Calculated properties

When AcON (C2/m) is calculated with DFT (r2SCAN), the electron mass (at 3° from the normal to the bc plane) is 0.47 m_e, the electron mass (along b) is 1.8 m_e and the electron mass (at 3° from c) is 4.2 m_e.

When cesium sodium neptunium telluride (CsNaNpTe3) (P2_1/m) is calculated with r2SCAN+rVV10, the electron mass (at 21° from [101]) is 30 m_e.

When silver lead tin bromide (Ag2PbSnBr6) (R-3) is calculated with r2SCAN+rVV10, the electron mass (in the ab plane) is 0.54 m_e and the electron mass (along c) is 0.73 m_e.

When C18H14F4I2N4 (C2/m) is calculated with r2SCAN+rVV10, the electron mass (along b) is 12 m_e, the electron mass (at 5° from [10−1]) is 12 m_e and the electron mass (at 20° from the normal to the ab plane) is 19 m_e.

We ran r2SCAN+rVV10 on In(TeO3)Br (P2_1/c) and found that its electron mass (at 12° from the normal to the bc plane) is 0.69 m_e, its electron mass (at 12° from c) is 1.0 m_e and its electron mass (along b) is 1.4 m_e.

When potassium bismuth zinc oxide (K3BiZn2O6) (C2/m) is calculated with DFT (r2SCAN), the electron mass (at 6° from a) is 0.41 m_e, the electron mass (along b) is 0.44 m_e and the electron mass (at 6° from the normal to the ab plane) is 0.61 m_e.

We ran r2SCAN+U on calcium molybdenum oxide (CaMo2O4) (Pmmn) and found that its electron mass (along b) is 0.81 m_e, its electron mass (along a) is 1.1 m_e and its electron mass (along c) is 1.5 m_e.

We ran r2SCAN+rVV10 on Nd2MoTe3O12 (Pnma) and found that its electron mass (along b) is 0.88 m_e, its electron mass (along c) is 2.5 m_e and its electron mass (along a) is 18 m_e.

We ran r2SCAN+rVV10 on C12H11BrO4S (P-1) and found that its electron mass (at 9° from [10−1]) is 2.6 m_e, its electron mass (at 15° from [101]) is 3.4 m_e and its electron mass (at 14° from b) is 6.7 m_e.

We ran r2SCAN+rVV10 on sodium zinc hafnium selenide (Na2ZnHf2Se6) (C2/m) and found that its electron mass (at 6° from a) is 0.45 m_e, its electron mass (along b) is 0.52 m_e and its electron mass (at 6° from the normal to the ab plane) is 4.5 m_e.

When calcite-type iron borate (R-3c) is calculated with r2SCAN+U, the electron mass (in the ab plane) is 13 m_e and the electron mass (along c) is 17 m_e.

We ran r2SCAN+rVV10 on C24H16CoN10Se2 (P-1) and found that its electron mass (at 10° from [011]) is 3.9 m_e and its electron mass (at 5° from [11−1]) is 24 m_e.